When AgBiOTe (Cmme) (at 1.5 GPa) is calculated with MACE-MPA-0 (machine-learned potential) (remark: without LO-TO splitting), the top zone-centre optical mode is 386 1/cm.